Calculated properties

Q: What does r2SCAN give for the 99Ru Mössbauer spectrum of Ru5Nb2YB2 (space group #65)?
A: The average Mössbauer isomer shift (IS) referenced to ruthenium metal is -0.13 mm/s.